[r²SCAN ΔSCF on r²SCAN+rVV10 geometries] β-Si3N4(0001) (6.0 NH2/nm², 6.0 NH/nm²), N atom (in F5H5HfN3W; bonded to 2 H and Hf) of the adsorbed product of the step Hf-N-H* + WF6 → Hf-N-WF5* + HF (earlier: HfCl4 binds at N-H and loses Cl as HCl, then NH3 replaces the grafted group's Cl with NH2, releasing HCl (three times)), surface concentration Γ = 0.67 nm⁻² (remark: not checked against measurements; the product may have lower forms): ΔEB(N 1s) relative to N bound to 3 H in NH3(g) = -4.47 eV, initial-state contribution to the nitrogen 1s chemical shift from nitrogen with 3 bonded hydrogen neighbours in NH3 vapour = -1.67 eV, screening term in ΔEB(N 1s) relative to N bound to 3 H in NH3(g) = -2.80 eV
[PBEsol ΔSCF on r²SCAN+rVV10 geometries] amorphous SiO2 with 4.1 OH per nm², N atom (in a molecule with no bond to the surface; bonded to 2 C and Hf; one of 3 alike) of intact adsorbed HfCp(NMe2)3, coverage 0.69 per nm² (remark: not checked against measurements; one small patch, and a learned potential made the glass; the surface is metastable, as it has a lower form; at best metastable, as a reacted form is lower): shift in N 1s core-electron binding energy (CEBE) from N coordinated to 2 C and one Hf in an isolated HfCp(NMe2)3 molecule = 0.41 eV